| crystal | space group | functional | result |
|---|---|---|---|
| InMo3Se3 | No. 176 | r2SCAN+rVV10 | Bader partial charge averaged over In sites 0.68 e; Bader partial charge averaged over Mo sites 0.64 e; Bader partial charge averaged over Se sites -0.86 e |
| HfNiAl3 | No. 62 | r²SCAN | Bader partial charge averaged over Hf sites 1.19 e; Bader partial charge averaged over Ni sites -4.03 e; Bader partial charge averaged over Al sites 0.95 e |
| As2TeSeI2 | No. 6 | r2SCAN+rVV10 | Bader partial charge averaged over As sites 0.49 e; Bader partial charge averaged over Te sites -0.02 e; Bader partial charge averaged over Se sites -0.38 e; Bader partial charge averaged over I sites -0.29 e |
| SrZn4Si3 | No. 123 | r²SCAN | Bader partial charge averaged over Sr sites 1.37 e; Bader partial charge averaged over Zn sites 0.16 e; Bader partial charge averaged over Si sites -0.67 e |
| MgTiPdZn | No. 216 | r²SCAN | Bader partial charge averaged over Mg sites 1.58 e; Bader partial charge averaged over Ti sites 1.31 e; Bader partial charge averaged over Pd sites -1.96 e; Bader partial charge averaged over Zn sites -0.92 e |
| BaPdBiSb | No. 63 | r2SCAN+rVV10 | Bader partial charge averaged over Ba sites 1.29 e; Bader partial charge averaged over Pd sites -0.65 e; Bader partial charge averaged over Bi sites -0.04 e; Bader partial charge averaged over Sb sites -0.61 e |
| C11H12ClNO4 | No. 2 | r2SCAN+rVV10 | Bader partial charge averaged over C sites 0.29 e; Bader partial charge averaged over H sites 0.31 e; Bader partial charge averaged over O sites -1.22 e; Bader partial charge averaged over N sites -1.36 e; Bader partial charge averaged over Cl sites -0.76 e |
| Cu2S | No. 166 | r²SCAN | Bader partial charge averaged over Cu sites 0.36 e; Bader partial charge averaged over S sites -0.72 e |
| KInF3 | No. 12 | r²SCAN | Bader partial charge averaged over K sites 0.90 e; Bader partial charge averaged over In sites 1.52 e; Bader partial charge averaged over F sites -0.81 e |
| Al | No. 166 | r²SCAN | Bader partial charge averaged over Al sites 0.00 e |
| Rh2CuZn | C2/m | r²SCAN | Bader partial charge averaged over Rh sites -0.30 e; Bader partial charge averaged over Cu sites 0.16 e; Bader partial charge averaged over Zn sites 0.44 e |
| C13H18N2O3 | P21 | r2SCAN+rVV10 | Bader partial charge averaged over C sites 0.32 e; Bader partial charge averaged over H sites 0.05 e; Bader partial charge averaged over O sites -1.14 e; Bader partial charge averaged over N sites -0.78 e |
| HfZr2IrCu2Al3 | No. 38 | r²SCAN | Bader partial charge averaged over Hf sites 1.53 e; Bader partial charge averaged over Zr sites 1.52 e; Bader partial charge averaged over Ir sites -4.17 e; Bader partial charge averaged over Cu sites -2.28 e; Bader partial charge averaged over Al sites 1.38 e |
| Ba2V3HP6O22 | No. 2 | r2SCAN+U | Bader partial charge averaged over Ba sites 1.71 e; Bader partial charge averaged over V sites 2.07 e; Bader partial charge averaged over H sites 0.66 e; Bader partial charge averaged over P sites 3.89 e; Bader partial charge averaged over O sites -1.53 e |
| Hf2TiNi3PdAs4 | No. 6 | r²SCAN | Bader partial charge averaged over Hf sites 1.70 e; Bader partial charge averaged over Ti sites 1.42 e; Bader partial charge averaged over Ni sites -0.22 e; Bader partial charge averaged over Pd sites -0.47 e; Bader partial charge averaged over As sites -0.92 e |
| Pd8ZnIn2 | C2/m | r²SCAN | Bader partial charge averaged over Pd sites -0.26 e; Bader partial charge averaged over Zn sites 0.54 e; Bader partial charge averaged over In sites 0.79 e |
| Mn2TiGe | No. 225 | r²SCAN | Bader partial charge averaged over Mn sites 0.00 e; Bader partial charge averaged over Ti sites 0.96 e; Bader partial charge averaged over Ge sites -0.96 e |
| EuMn2P2 | No. 164 | r²SCAN | Bader partial charge averaged over Eu sites 1.42 e; Bader partial charge averaged over Mn sites 0.86 e; Bader partial charge averaged over P sites -1.57 e |
| Zn2Ga6Sn | C2/m | r²SCAN | Bader partial charge averaged over Zn sites 0.08 e; Bader partial charge averaged over Ga sites -0.06 e; Bader partial charge averaged over Sn sites 0.19 e |
| Ru6SiP3 | No. 11 | r²SCAN | Bader partial charge averaged over Ru sites -0.04 e; Bader partial charge averaged over Si sites 0.59 e; Bader partial charge averaged over P sites -0.12 e |
| V6Mo5Rh | No. 71 | r²SCAN | Bader partial charge averaged over V sites 0.74 e; Bader partial charge averaged over Mo sites -0.59 e; Bader partial charge averaged over Rh sites -1.49 e |
| KPu2Cl6 | P-31m | r2SCAN+U | Bader partial charge averaged over K sites 0.89 e; Bader partial charge averaged over Pu sites 1.84 e; Bader partial charge averaged over Cl sites -0.76 e |
| SrRh2Zn2 | No. 139 | r²SCAN | Bader partial charge averaged over Sr sites 1.38 e; Bader partial charge averaged over Rh sites -0.81 e; Bader partial charge averaged over Zn sites 0.12 e |
| YbPd2Sn | No. 225 | r²SCAN | Bader partial charge averaged over Yb sites 1.47 e; Bader partial charge averaged over Pd sites -0.79 e; Bader partial charge averaged over Sn sites 0.12 e |